{"formula": "ZnB₂S₄", "sg": "No. 82", "case": "temperature: 300", "xc": "r²SCAN", "r2SCAN BTE lattice thermal conductivity along c at 300 K [W/(m K)]": 18.67}
{"formula": "magnesium monoxide", "xc": "r²SCAN", "lattice thermal conductivity κa at 300 K from r2SCAN BTE calculations [W/(m K)]": 58.11, "κL along b at 300 K (r2SCAN, phonon BTE) [W/(m K)]": 58.11, "r2SCAN BTE lattice thermal conductivity along c at 300 K [W/(m K)]": 58.11, "mean free path above which phonons carry half of the heat at 300 K (Boltzmann transport, r²SCAN) [nm]": 42.9, "direction-averaged phonon thermal conductivity of the isotopically pure crystal at 300 K from the Boltzmann transport equation with r2SCAN [W/(m K)]": 66.25, "4ph scattering rate Γ_4ph normalised by the total rate for heat-carrying modes at 300 K (BTE with r2SCAN force constants) [%]": 10.0, "experiment": "thermal conductivity = 36 W/(m K) (cubic), thermal conductivity = 38 W/(m K) (ceramic, 298 K)"}
{"formula": "copper(II) titanate", "sg": "No. 2", "case": "gap: HSE06, wavelength: 193, period: 100, width: 27, height: 150", "xc": "Meep, on r²SCAN+U with the gap of HSE06", "wire-grid PER at 193 nm [dB]": 38.2, "wire-grid transmittance T at λ = 193 nm [%]": 35}
{"formula": "ZrNH", "sg": "No. 216", "xc": "r²SCAN", "effective hole mass mh* along the direction of largest mass [m_e]": 0.93, "magnitude of the exchange splitting of the valence band edge [eV]": 0.00}
{"formula": "Cu3Au3Nb2Se8", "sg": "R3m", "case": "temperature: 300", "xc": "Boltzmann equation in r²SCAN", "isotropic average of the lattice thermal conductivity tensor at 300 K (Boltzmann transport, r2SCAN meta-GGA) [W/(m K)]": 0.58, "lattice thermal conductivity along the least conductive direction at 300 K (BTE, r2SCAN) [W/(m K)]": 0.53, "ratio of κL in the most conductive direction to that in the least conductive at 300 K (Boltzmann transport, r²SCAN)": 1.28, "average frequency-normalised phonon linewidth at 300 K (Boltzmann transport, r2SCAN) [%]": 4.34, "off-diagonal fraction κOD/κL at 300 K (BTE, r2SCAN) [%]": 14.47}
{"formula": "ZnGe₃Si₄As₂", "sg": "No. 119", "case": "temperature: 300", "xc": "Boltzmann equation in PET-MAD, on a structure that the potential relaxed and DFT didn't", "fractional contribution of the wave-like channel to κph at T = 300 K from the BTE using a machine-learning potential (MLP) [%]": 0.44, "four-phonon scattering rate normalized to the total rate for heat-carrying phonons at 300 K (BTE with MLP force constants) [%]": 10.5, "MFP below which phonons contribute 50% of κ_lat at 300 K (ML potential, BTE) [nm]": 232.9, "MLIP lattice thermal conductivity in the a direction at 300 K from the phonon BTE [W/(m K)]": 44.66, "BTE-calculated LTC along the b axis at 300 K using a machine-learning force field (MLFF) [W/(m K)]": 44.66, "c-axis phonon thermal conductivity κph at T = 300 K (Boltzmann transport equation, MLFF) [W/(m K)]": 24.44}
{"formula": "BiCoTeO₆", "sg": "No. 163", "xc": "Boltzmann equation in r²SCAN+U", "wave-like tunneling fraction of the lattice thermal conductivity at 300 K from the Boltzmann transport equation with r2SCAN+U [%]": 3.91, "κ_lat anisotropy ratio (max/min) at 300 K from BTE calculations using r2SCAN with a Hubbard U correction": 1.49, "lowest directional κL at 300 K (r2SCAN+U, phonon BTE) [W/(m K)]": 6.11, "mean relative phonon linewidth at 300 K (BTE, r2SCAN+U) [%]": 0.85, "mean phonon thermal conductivity κph at 300 K calculated using r2SCAN with a Hubbard U correction [W/(m K)]": 8.10}
{"formula": "ordered Cs₂Te₁.₅S₁.₅", "sg": "No. 1", "case": "(1-10) face", "xc": "r²SCAN+rVV10", "specific surface energy [J m⁻²]": 0.26}
{"formula": "Y₂GaRuO₆", "sg": "No. 14", "xc": "r²SCAN", "atomic volume [Å3/atom]": 11.2}
{"formula": "copper antimony ditelluride", "sg": "No. 36", "xc": "r²SCAN+rVV10", "magnetic moment [μ_B/atom]": 0.00}
{"formula": "Ba5Sr2La6Mg16Au18Te13", "sg": "P4/mmm", "xc": "r²SCAN", "atomic volume [Å3/atom]": 26.6}
{"formula": "ZrNbSe₂", "sg": "No. 187", "xc": "r²SCAN", "ΔHf [eV per atom]": -1.07}
{"formula": "B₁₂O₁₅N₂", "sg": "No. 155", "xc": "r²SCAN, quasi-harmonic to first order", "r2SCAN-calculated mean Grüneisen constant at 300 K": 0.27, "r2SCAN thermal pressure coefficient at 300 K [MPa/K]": 0.39}
{"formula": "La₄Sc₃AlO₁₂", "sg": "No. 14", "xc": "r²SCAN", "bulk modulus K [GPa]": 171}
{"formula": "CsYb₂I₅", "sg": "No. 63", "xc": "HSE", "calculated smallest valence-to-conduction band separation at the same k-point [eV]": 3.35, "calculated Eg^SOC [eV]": 2.73, "ρ_calc [g/cm3]": 4.95, "decomposition energy (negative if stable) [meV/atom]": 12}
{"formula": "TiSe₇", "sg": "No. 11", "xc": "r²SCAN+D4", "atomic volume [Å3/atom]": 24.8}